Calculated properties

When BaF₄Pb (space group P4/mmm) is calculated with PET-MAD-S 1.6 (machine-learned potential), the volume is 18.6 Å³ per atom.

We ran SevenNet-l3i5+D3(BJ) (machine-learned potential) on CsN₃ (cesium azide) (space group P4/mmm) and found that its volume is 22.8 Å³ per atom.

When CaMgSi2Al (space group I-4m2) is calculated with PBEsol (remark: doubtful: two programs disagree under PBEsol), the volume is 19.6 Å³ per atom.

When CoCu₇ (space group Fm3̄m) is calculated with MACE-MPA-0 (machine-learned potential) (remark: not the ground state), the volume is 11.9 Å³ per atom.